Computed values

At the DFT-PBEsol level, tetragonal ZnAuMn2 [P4/mmm] (-1% [110] uniaxial strain) shows a net magnetic moment μ of 0.00 μB/atom.

At the DFT-PBEsol level, rhombohedral CrPdO2 [R-3m] (remark: not the ground state) shows a net magnetic moment μ of 0.71 μB/atom.

As measured, unstrained Co0.25Ni0.75 (alloy, Fm-3m) has a saturation moment per atom of 0.89 μB. At the DFT-PBEsol level, rhombohedral Ni3Co [R-3m] (-1.5% [0001] uniaxial strain) shows a net magnetic moment μ of 0.88 μB/atom.

At the DFT (r2SCAN) level, monoclinic VTa2Co2O8 [C2/c] shows a net magnetic moment μ of 0.00 μB/atom.

At the DFT-PBE level, tetragonal NbRuBa2O6 [P4/mmm] (biaxially strained by +2.4% in the (110) plane, cell otherwise fixed) shows a net magnetic moment μ of 0.14 μB/atom.

At the DFT-PBEsol level, MnFeCo3Ni3 [P-4m2] (at 3 GPa) shows a net magnetic moment μ of 1.36 μB/atom.

According to WC, trigonal PtFe2Mn [P3m1] has a net magnetic moment μ of 0.48 μB/atom.

At the DFT-PBEsol level, tetragonal Mn2BaAs2 [I4/mmm] (biaxial ε_∥ = +0.5%, (001) plane) shows a net magnetic moment μ of 0.00 μB/atom.

At the PBE+U level, rhombohedral Ni8GdMg3 [R3m] shows a net magnetic moment μ of 0.52 μB/atom.

According to PBE+U, rhombohedral Co3YB4O12 [R32] has a net magnetic moment μ of 0.00 μB/atom.

At the DFT-PBE level, hexagonal Co6WNb [P-6m2] (remark: doubtful) shows a net magnetic moment μ of 0.25 μB/atom.

At the DFT (r2SCAN) level, triclinic Ti2FeMgO6 [P1] shows a net magnetic moment μ of 0.00 μB/atom.